[LDA] Mo2Nb3HfC3 (No. 156): density of electronic states g(E) within roughly 0.2 eV on either side of the Fermi level = 0.494 states/eV per atom
[CHGNet 0.3.0 (machine-learned potential)] half-Heusler lanthanum platinum bismuthide: volume = 28 Å³/atom